crystal & space group & case & theory & remark & result \\
\hline
Ag$_9$Ga$_2$Sn & P$\bar{3}$ & neutral interstitial oxygen atom, 36-atom supercell, referenced to the pure elements & PBEsol & - & energy of formation -0.77 eV \\
SnGeO$_4$(1 0 0) surface & P$\bar{4}$2$_1$m & 9.2 Å thick film & r2SCAN & - & surface energy 1.27 J m⁻² \\
cubic V$_4$GaS$_8$(0 0 1) surface & - & 9.8 Å thick film & PBE & - & largest single-site spin moment (m$_{max}$) 1.339 Bohr magnetons \\
ZrPtSi$_2$(0 1 0) surface & Pmc2$_1$ & 20.8 Å thick film & r2SCAN & - & density of states within about 0.2 eV of the Fermi energy 0.552 states/eV per atom \\
HfTaC$_2$(11$\bar{2}$0) surface & R$\bar{3}$m & 6.3 Å thick film & LDA & doubtful & density of states within about 0.2 eV of the Fermi energy 0.439 states/eV per atom \\
AgCuAl$_2$ & R3m & - & vdW-DF & - & density of states within about 0.2 eV of the Fermi energy 0.290 states/eV per atom \\
TaNb$_2$VO$_8$ & C222 & - & PBE & - & atomic volume 13.0 Å³/atom \\
Ga2Al2PAs3 & R3m & (11-20) surface, 7.9 Å film & LDA & - & surface energy 0.87 J m⁻² \\
scheelite-type PbWO$_4$(0 0 1) surface & - & 6.0 Å thick film & PBE & - & surface energy 0.26 J m⁻² \\
ZnAl$_2$O$_4$ & I4$_1$/amd & indium-for-zinc substitution, 1 of 4 replaced & HSE06 & doubtful & net magnetic moment of the simulation cell (spin only) 0.500 Bohr magnetons; largest single-site spin moment (m$_{max}$) 0.168 Bohr magnetons \\
BaSn$_3$(0001) surface & P6$_3$/mmc & 10.8 Å thick film & PBE+D3(BJ) & - & surface energy 0.49 J m⁻² \\
Ti$_2$SiGe(0 1 0) surface & P$\bar{6}$m2 & 3.5 Å thick film & r2SCAN & doubtful: it includes the strain energy of another functional's geometry & surface energy 1.52 J m⁻² \\